Calculated properties

## Ca1 In2 Mg2 N4 (space group Cm)
HSE06 results
computed band gap: 1.7 eV

## Hf1 N3 Ti1 Zr1 (space group P6_3mc)
PBEsol results
bulk modulus: 273 GPa

## Au1 Ba1 Ge1 Si2 (space group I4mm)
PBEsol results
remark: without LO-TO splitting
highest zone-center phonon: 293 cm-1

## Cd1 I6 Sr2 (space group P-31m)
r²SCAN+D3(BJ) results
lowest optical phonon at the zone centre (negative if imaginary): 15.28 cm⁻¹